Simulation summary

K3NpV2S6 (space group C2/m) / r²SCAN / Bader partial charge averaged over K sites 0.80 e / Bader partial charge averaged over Np sites 1.99 e / Bader partial charge averaged over V sites 1.48 e / Bader partial charge averaged over S sites -1.22 e